First-principles data

Calculations on the solution-phase reaction HF + SiH(OH)<sub>2</sub>(GeH<sub>3</sub>) → SiHF(OH)<sub>2</sub> + GeH<sub>4</sub> (solvent: water) (1 M in pure H2O, no dissociation, no explicit solvent waters) with r2SCAN-D4/SMD//B3LYP-D4 (remark: checked against only a few measurements; the continuum hydrates HF too weakly) yield a Gibbs energy of reaction at 25 °C of -147.5 kJ/mol.

With ωB97M-V//r2SCAN+rVV10, we obtain for SiF<sub>2</sub> adsorption on Si(100)-2×1 with a single Cl on each atom of every dimer (coverage 0.85 per nm², reacted: SiF2Cl (with Cl from the surface, on Si)) (remark: not checked against measurements; other products may be lower) a reactive adsorption energy from the gas (negative if exothermic) of -1.56 eV.

Calculations on interstitial H near the interface of amorphous Al2O3 on amorphous InGaZnO4 (0.1 Å into the amorphous Al2O3 from interface 2, bonded to 1 O at charge +1, bonded to 1 Ga at charge -1) with TASK (remark: one site in one model; the H stays a proton, with its electrons on the stack's own atoms; its depth differs with its charge; the same calculation in HSE06 missed its lab check) yield an effective correlation energy U (charge 0) of -3.02 eV.

With HSE06-D3(BJ)//r2SCAN+rVV10, we obtain for the reaction O-MoF5* + H2O → O-MoF4(OH)* + HF (co-reactant's ligand exchange; following O-H* + MoF6 → O-MoF5* + HF; the grafted Mo is bonded to two O of the surface) on m-HfO<sub>2</sub>(-111) surface with mixed hydroxylation, 2.3 bridging and 2.3 terminal OH per nm² (cell cross-section 1.31 nm² parallel to the surface) (remark: r2SCAN+rVV10 missed its lab check on barriers; a higher saddle may lie on the way; the barrier may be largely the molecule's release from another site; the reference surface relaxed to a lower form) an activation barrier (from the adsorbed state) of 2.00 eV, a transition-state energy (relative to the separated reactants) of 0.60 eV and a reverse barrier (from the adsorbed products) of 1.03 eV.